First-principles data

When Ag2ZnSiS4 (I-42m) is calculated with r²SCAN, the formation energy per atom is -0.58 eV atom⁻¹. We ran r2SCAN, against HSE06's band edges on iron at the scandium position (Fe_Sc) in ScGaO3 (P63cm) and found that its EC − ED is 3.57 eV, its trap depth of the deepest defect level, relative to the nearest band edge is 1.42 eV and its acceptor ionization energy is 3.80 eV. We ran HSEsol on GaVF6 (R-3) and found that its calculated Eg is 3.53 eV. We ran r²SCAN on La4B2N5 (C2/m) and found that its V/N is 15.0 Å^3/atom. We ran r²SCAN on ScCo6As4 (P-6m2) and found that its theoretical density is 8.17 g/cm³, its energy above the convex hull of competing phases is 58 meV/atom, its cohesive energy is 4.33 eV atom⁻¹ and its D(EF) is 0.40 per eV per atom. We ran r²SCAN on a V2GeN(10-10) slab (P63/mmc) and found that its surface energy is 1.49 J/m². We ran r2SCAN+rVV10 on In3Se2S2 (R-3m) and found that its formation energy per atom is -0.67 eV atom⁻¹. We ran r²SCAN on Fe3Zn (Cmmm) and found that its K0 is 154 GPa.